DFT results

Crystal  Symmetry  Method  Remark  Formation energy per atom [eV atom⁻¹]
Pd5PtCu2  I4/mmm  HSE06  -  -0.1
ZnGa3Ge4  Imm2, orthorhombic  r²SCAN  doubtful: it includes the strain energy of another functional's geometry  0.3
CaZnAl  C2/m, monoclinic  optB88-vdW  doubtful: it includes the strain energy of another functional's geometry  -0.4
MgIn2  C2/c, monoclinic  PBEsol  -  -0.1
ZrAuIn  F-43m, cubic  HSE06  doubtful: it includes the strain energy of another functional's geometry  -0.6
half-Heusler TiIrAs  F-43m  LDA  -  -0.8
Ta2V2CN3  Pmm2, orthorhombic  MACE-MPA-0 (machine-learned potential)  -  -0.8
In3GaS3Se3  R3  PBEsol  -  -0.5
Rb2PdClF2Br  Amm2  PET-MAD-S 1.6+D3(BJ) (machine-learned potential)  -  -2.0
L12 TiIr3  Pm-3m  RPA@PBEsol  doubtful: it includes the strain energy of another functional's geometry  -0.7
Ca2Pd2Mg  Immm, orthorhombic  PBEsol  -  -0.6
CdSnSSe  P-6m2, hexagonal  mBEEF  -  -0.4
Hf2NbAu  P4/mmm  PBEsol  -  -0.3
BaBi2O6  P-31m, trigonal  PBEsol  -  -1.4
Hg2AsI2  P-1  r²SCAN+D3(BJ)-ATM  -  -0.4
Hf2N2S  P-3m1, trigonal  PET-MAD-S 1.6 (machine-learned potential)  -  -2.0